compound  symmetry  system  measured  functional  remark  result
(001) Fe surface  #225  3.6 Å film  Fe (Im-3m): work function 4.4 eV ((001) face, approximate value)  GGA-PBEsol  -  work function φ 4.84 eV
FeNiB2  Pmn21  (100) surface, 9.2 Å film  -  RPBE  doubtful: it includes the strain energy of another functional's geometry  surface formation energy 2.86 J m-2
(112̄0) wurtzite SiC surface  -  4.6 Å film, hydrogen-capped  -  BLYP+D3  doubtful: it includes the strain energy of another functional's geometry  surface energy referenced to the bulk and molecular H₂ -0.037 J m-2
In2AuSb3  Imm2  (010) surface, 7.0 Å film  -  r²SCAN+rVV10  -  mean density of states in a window of roughly ±0.2 eV centred on EF 0.926 states/eV per atom